Calculated properties

SrCu5Au7 [Imm2] by r2SCAN => unscreened plasma energy of free electrons 4.99 eV, least unscreened plasma energy over polarisations 4.41 eV, plasmonic quality −ε1/ε2 at 633 nm 0.94, sunlight absorbed by an opaque piece 28 %, daylight through a 10 nm film 36 %, width of hyperbolic range 0.00 eV
Rb2KMg2F7 [I4/mmm] by r2SCAN+SOC => valence spin splitting 0.00 meV, valence spin splitting coefficient α 0.00 eV Å, conduction spin splitting 0.00 meV, conduction spin splitting coefficient α 0.00 eV Å